According to HSE06+rVV10 on r²SCAN+rVV10 geometries, one Na atom on free-standing monolayer h-BN with a four-atom hole (one N and its three neighbours) (where it lands, in a periodic sheet of 68 atoms) has a HOMO energy referenced to vacuum at the atom-bearing face of -6.39 eV and a bottom empty electronic level, measured from the vacuum level on the side where the atom sits of -4.87 eV. According to r²SCAN+rVV10, one Ir atom on free-standing pristine monolayer 1H-MoS2, at 2% biaxial tension (where it lands, in a periodic sheet of 81 atoms) has a HOMO energy referenced to vacuum at the atom-bearing face of -5.55 eV and a bottom empty electronic level, measured from the vacuum level on the side where the atom sits of -5.22 eV. At the HSE06+rVV10 on r²SCAN+rVV10 geometries level, single Sr atom on freestanding pristine monolayer 1H-MoSe$_{2}$ (where it lands, in a periodic sheet of 81 atoms) (remark: the spin state depends on the k-mesh) shows a HOMO energy referenced to vacuum at the atom-bearing face of -3.60 eV and a bottom empty electronic level, measured from the vacuum level on the side where the atom sits of -3.32 eV. According to r²SCAN+rVV10, lone Mn atom on a substrate-free pristine 1T-PtSe$_{2}$ single layer (where it lands, in a periodic sheet of 48 atoms) has a HOMO energy referenced to vacuum at the atom-bearing face of -4.82 eV and a bottom empty electronic level, measured from the vacuum level on the side where the atom sits of -4.38 eV. According to HSE06+rVV10 on r²SCAN+rVV10 geometries, one Ga atom on substrate-free monolayer 1H-MoS$_{2}$ with a Mo-centred vacancy complex that includes all six S neighbours, three from each face (where it lands, in a periodic sheet of 74 atoms) has a HOMO energy referenced to vacuum at the atom-bearing face of -6.22 eV and a bottom empty electronic level, measured from the vacuum level on the side where the atom sits of -5.36 eV. According to r²SCAN+rVV10, one Ag atom on free-standing monolayer 1T-HfSe2 with two Se vacancies, one in each face and as close as they can be (where it lands, in a periodic sheet of 46 atoms) (remark: the spin state depends on the k-mesh) has a HOMO energy referenced to vacuum at the atom-bearing face of -4.82 eV and a bottom empty electronic level, measured from the vacuum level on the side where the atom sits of -4.71 eV. According to HSE06+rVV10 on r²SCAN+rVV10 geometries, Ag adatom on freestanding h-BN monolayer with a B vacancy, biaxially stretched by 4% (where it lands, in a periodic sheet of 71 atoms) has a HOMO energy referenced to vacuum at the atom-bearing face of -6.40 eV and a bottom empty electronic level, measured from the vacuum level on the side where the atom sits of -4.02 eV. At the HSE06+rVV10 on r²SCAN+rVV10 geometries level, Co adatom on freestanding h-BN monolayer with a B vacancy, biaxially stretched by 2% (where it lands, in a periodic sheet of 71 atoms) shows a HOMO energy referenced to vacuum at the atom-bearing face of -6.51 eV and a bottom empty electronic level, measured from the vacuum level on the side where the atom sits of -3.29 eV. According to r²SCAN+rVV10, one Re atom on a free-standing h-BN monolayer with a four-atom vacancy (one B atom plus its three nearest neighbors removed) (where it lands, in a periodic sheet of 68 atoms) has a HOMO energy referenced to vacuum at the atom-bearing face of -4.59 eV and a bottom empty electronic level, measured from the vacuum level on the side where the atom sits of -3.00 eV. According to r²SCAN+rVV10, Hf/1H-MoS$_{2}$ free-standing monolayer with a four-S vacancy cluster made of two adjacent empty columns (one Hf atom) (where it lands, in a periodic sheet of 77 atoms) has a HOMO energy referenced to vacuum at the atom-bearing face of -5.52 eV and a bottom empty electronic level, measured from the vacuum level on the side where the atom sits of -4.67 eV. According to r²SCAN+rVV10, 1H-WSe$_{2}$ monolayer, free-standing, with one top-side Se point vacancy and one Fe atom (where it lands from above, in a periodic sheet of 80 atoms) has a HOMO energy referenced to vacuum at the atom-bearing face of -4.41 eV and a bottom empty electronic level, measured from the vacuum level on the side where the atom sits of -3.97 eV. At the HSE06+rVV10 on r²SCAN+rVV10 geometries level, one Ir atom on free-standing pristine monolayer 1H-WSe$_{2}$, at 4% biaxial tension (where it lands, in a periodic sheet of 81 atoms) shows a HOMO energy referenced to vacuum at the atom-bearing face of -5.37 eV and a bottom empty electronic level, measured from the vacuum level on the side where the atom sits of -4.29 eV. According to r²SCAN+rVV10, lone Ir atom on a substrate-free pristine 1T-ZrS$_{2}$ single layer (where it lands, in a periodic sheet of 48 atoms) has a HOMO energy referenced to vacuum at the atom-bearing face of -5.88 eV and a bottom empty electronic level, measured from the vacuum level on the side where the atom sits of -5.56 eV. According to r²SCAN+rVV10, Bi adatom on free-standing 1L 1H-MoSe$_{2}$ with a V_Mo + 3V_Se defect complex of adjacent sites, cut from the upper face (where it lands from above, in a periodic sheet of 77 atoms) has a HOMO energy referenced to vacuum at the atom-bearing face of -5.17 eV and a bottom empty electronic level, measured from the vacuum level on the side where the atom sits of -4.68 eV. At the HSE06+rVV10 on r²SCAN+rVV10 geometries level, single Cs atom on freestanding monolayer 1H-MoS$_{2}$ with a V_Mo defect (where it lands, in a periodic sheet of 80 atoms) shows a HOMO energy referenced to vacuum at the atom-bearing face of -4.81 eV and a bottom empty electronic level, measured from the vacuum level on the side where the atom sits of -4.12 eV. According to HSE06+rVV10 on r²SCAN+rVV10 geometries, one W atom on free-standing monolayer h-BN with a four-atom hole (one N and its three neighbours) whose 6 rim atoms each carry one H (where it lands, in a periodic sheet of 74 atoms) has a HOMO energy referenced to vacuum at the atom-bearing face of -4.93 eV and a bottom empty electronic level, measured from the vacuum level on the side where the atom sits of -2.67 eV. At the r²SCAN+rVV10 level, isolated Mn atom on a suspended pristine GaS monolayer (where it lands, in a periodic sheet of 64 atoms) shows a HOMO energy referenced to vacuum at the atom-bearing face of -3.84 eV and a bottom empty electronic level, measured from the vacuum level on the side where the atom sits of -3.59 eV. According to r²SCAN+rVV10, 1T-PtS$_{2}$ monolayer, free-standing, with one top-side S point vacancy and one Ni atom (where it lands from above, in a periodic sheet of 47 atoms) has a HOMO energy referenced to vacuum at the atom-bearing face of -6.38 eV and a bottom empty electronic level, measured from the vacuum level on the side where the atom sits of -4.61 eV. According to HSE06+rVV10 on r²SCAN+rVV10 geometries, 1T-PtS$_{2}$ monolayer, free-standing, with one top-side S point vacancy and one Ru atom (where it lands from above, in a periodic sheet of 47 atoms) has a HOMO energy referenced to vacuum at the atom-bearing face of -6.56 eV and a bottom empty electronic level, measured from the vacuum level on the side where the atom sits of -4.24 eV. At the HSE06+rVV10 on r²SCAN+rVV10 geometries level, isolated bismuth atom on a free-standing hexagonal BN monolayer with a divacancy (where it lands, in a periodic sheet of 70 atoms) shows a HOMO energy referenced to vacuum at the atom-bearing face of -4.64 eV and a bottom empty electronic level, measured from the vacuum level on the side where the atom sits of -2.98 eV. According to HSE06+rVV10 on r²SCAN+rVV10 geometries, 1T-SnS$_{2}$ monolayer, free-standing, with one top-side S point vacancy and one Cr atom (where it lands from above, in a periodic sheet of 47 atoms) has a HOMO energy referenced to vacuum at the atom-bearing face of -5.85 eV and a bottom empty electronic level, measured from the vacuum level on the side where the atom sits of -5.12 eV. At the r²SCAN+rVV10 level, one Pd atom on free-standing pristine monolayer 1H-WSe$_{2}$, at 4% biaxial tension (where it lands, in a periodic sheet of 81 atoms) shows a HOMO energy referenced to vacuum at the atom-bearing face of -5.21 eV and a bottom empty electronic level, measured from the vacuum level on the side where the atom sits of -4.18 eV. According to r²SCAN+rVV10, one Al atom on free-standing single-layer 1H-MoS$_{2}$ with a lone substitutional Re on one Mo position (where it lands, in a periodic sheet of 81 atoms) has a HOMO energy referenced to vacuum at the atom-bearing face of -4.64 eV and a bottom empty electronic level, measured from the vacuum level on the side where the atom sits of -4.26 eV. According to r²SCAN+rVV10, Co adatom on a free-standing 1H-WSe$_{2}$ monolayer with a nearest-neighbour Se divacancy in the top layer (where it lands from above, in a periodic sheet of 79 atoms) has a HOMO energy referenced to vacuum at the atom-bearing face of -5.17 eV and a bottom empty electronic level, measured from the vacuum level on the side where the atom sits of -4.23 eV.